Task: estimate the GAM result for Cu2SiO3 (Cmc21).
Answer: average high-frequency dielectric constant 3.839 and directionally averaged long-wavelength refractive index 1.959

Task: estimate the r2SCAN+D3(BJ) result for the (100) face of TiMoCu (#129) (film thickness 4.7 Å).
Answer: vacuum work function 3.78 eV

Task: estimate the PBEsol result for SrVAlS4 (#125).
Answer: elastic stiffness coefficient c44 9.78 GPa, largest local spin magnetic moment μ_spin 1.678 Bohr magnetons, Poisson's ratio (Voigt–Reuss–Hill average) 0.310, longitudinal sound speed in the polycrystalline material 4.409 km/s, shear sound speed (polycrystalline) 2.313 km/s and Debye temperature from elastic constants 271.0 K

Q: What does optB86b-vdW give for the (11-20) face of MgCu2Se2 (#166) (film thickness 11.7 Å)?
A: The ionisation energy is 5.04 eV.

Q: What does HSEsol give for the (100) face of Cs2N3Br (#127) (film thickness 12.5 Å)?
A: The computed energy gap is 4.86 eV.

Task: estimate the r2SCAN result for a Ni_Ir center (next to 4 Ir and 8 Nb) in Nb3Ir4Zn (#123) (substitution level 1/16).
Answer: cell parameter a 2.875 Å, cell parameter along the c axis 14.73 Å, average of the 12 shortest interatomic distances from the doping site 2.817 Å and volume change per atom -0.562 %

Task: estimate the WC result for Cu8LiZn5 (C2/m) (remark: doubtful: it includes the strain energy of another functional's geometry).
Answer: formation energy -0.09 eV per atom

Task: estimate the B3PW91 result for a Sn_Al center (site 1 of 2) in ordered Sc0.5Al0.5N (#156) (substitution level 1/8) (remark: doubtful).
Answer: M_tot per cell 0.500 Bohr magnetons and largest local spin magnetic moment μ_spin 0.080 Bohr magnetons

Q: What does BEEF-vdW give for a V_O[0] center (site 2 of 3) in Sr3Mn2O7 (#139) (vs. pure elements, 48 atoms/cell) (remark: not the ground state; doubtful: it includes the strain energy of another functional's geometry)?
A: The defect formation enthalpy ΔHf is 2.99 eV.

Q: What does PBEsol give for a neutral C interstitial in Hf4C3O (Cmmm) (32-atom cell)?
A: The density of states within about 0.4 eV of the Fermi energy is 0.220 states/eV per atom.

Q: What does HSE06 give for a V_Nb[0] center in Ti3Nb2Al2C3 (#166) (40-atom supercell)?
A: The density of states within about 0.4 eV of the Fermi energy is 0.291 states/eV per atom.

In the lab, PrPd3S4 (Pm-3n) shows a = 6.699 Å (NaPt3O4 type, powder diffraction).
Task: estimate the PBEsol result for PrPd3S4 (#223).
Answer: cell parameter a 6.620 Å